Calculated properties

half-Heusler TiCoSb (space group F-43m), -3% biaxial strain in the (111) plane by GW (G0W0@PBEsol) => calculated Eg 1.4 eV
rhombohedral tungsten(IV) sulfide by GFN1-xTB (tight binding) => calculated Eg 1.8 eV [measured: optical gap = 2.07 eV (3R)]
orthorhombic ordered Hf0.25Ti0.75O2 (space group Immm) by PBE => calculated Eg 2.0 eV
trigonal W2MoO9 (space group P-3m1), ε_biax = +1.5% in the (0001) plane, all other strains zero by PBE => calculated Eg 0.2 eV
monoclinic PtZnSe2 (space group C2/m) by GLLB-SC => calculated Eg 0.6 eV
rhombohedral ordered AlP0.75As0.25 (space group R3m) by HSE03 => calculated Eg 1.8 eV
orthorhombic Bi2AlFeO6 (space group Amm2) by revTPSS => calculated Eg 1.3 eV
monoclinic CdZn2O3 (space group Cm), uniaxial strain ε = +1.5% along [100] by LDA (remark: doubtful: the gap is so narrow that the bands may be crossed or inverted) => calculated Eg 0.1 eV
NbNiSi (space group P4/nmm) by r2SCAN => calculated Eg 0.0 eV
hexagonal GST225 (space group P-3m1), shear strain of +3.6% between the [11-20] and [0001] directions by GLLB-SC (remark: doubtful: the k-points may have missed a band edge, or a crossing of bands) => calculated Eg 0.5 eV [measured: unstrained Ge2Sb2Te5 (hexagonal, P-3m1): optical gap = 0.5 eV]
cubic rubidium trifluorocadmate (space group Pm-3m) by HSE06@PBE => calculated Eg 5.1 eV
monoclinic indium pyrosilicate (space group C2/m), (001) in-plane biaxial strain of +2% by HSE06@PBE => calculated Eg 4.5 eV